{"compound": "tetragonal (P42/nmc) HfO2 with La on 6.25% of the cation sites and W on 3.12% of the cation sites", "system": "stress-free, one quasi-random Hf29La2WO64 cell", "method": "r²SCAN", "remark": "not checked against measurements; the tetragonal cell is distorted, and is tetragonal only on average", "average ion-clamped dielectric constant ε_∞": 4.75}
{"compound": "polar orthorhombic (Pca21) HfO2 with Sr on 3.12% of the cation sites and Ta on 6.25% of the cation sites", "system": "zero pressure, one Hf29Ta2SrO64 SQS", "method": "GGA-PBEsol", "remark": "not checked against measurements", "average ion-clamped dielectric constant ε_∞": 5.18}
{"compound": "Sc/W co-doped tetragonal ZrO2 (P42/nmc) with 12.5% Sc and 6.25% W on the cation sites", "system": "zero pressure, one Zr26Sc4W2O64 SQS", "method": "DFT-LDA", "remark": "not checked against measurements", "average ion-clamped dielectric constant ε_∞": 5.62}
{"compound": "O-deficient, Sr-doped monoclinic Hf0.25Zr0.75O2 (P21/c), 6.25% of cation sites holding Sr and 3.12% of O sites empty for charge neutrality", "system": "zero pressure, one Zr23Hf7Sr2O62 SQS", "method": "DFT-LDA", "remark": "not checked against measurements", "average ion-clamped dielectric constant ε_∞": 5.10}
{"compound": "P21/c monoclinic phase of HfO2 with Sr dopants on 6.25% of cation sites and Nb co-dopants on 12.5%", "system": "zero pressure, one Hf26Nb4Sr2O64 SQS", "method": "r²SCAN+rVV10", "remark": "not checked against measurements", "average ion-clamped dielectric constant ε_∞": 4.75}
{"compound": "monoclinic (P21/c) ZrO2 with Ce on 12.5% of the cation sites, with the dopants filling adjacent cation planes in turn, normal to the polar phase's a axis", "system": "stress-free, Zr28Ce4O64 cell", "method": "HSE", "remark": "not checked against measurements", "average ion-clamped dielectric constant ε_∞": 4.62}
{"compound": "tetragonal P42/nmc ZrO2 with Sc substituting 6.25% of the cation sites and H substituting 3.12% of the anion sites", "system": "zero pressure, one Zr30Sc2O62H2 SQS", "method": "r²SCAN+rVV10", "remark": "not checked against measurements", "average ion-clamped dielectric constant ε_∞": 5.11}
{"compound": "tetragonal (P42/nmc) HfO2 with Y on 6.25% of the cation sites and V on 6.25% of the cation sites", "system": "stress-free, one quasi-random Hf28Y2V2O64 cell", "method": "r²SCAN+rVV10", "remark": "not checked against measurements; the tetragonal cell is distorted, and is tetragonal only on average", "average ion-clamped dielectric constant ε_∞": 4.83}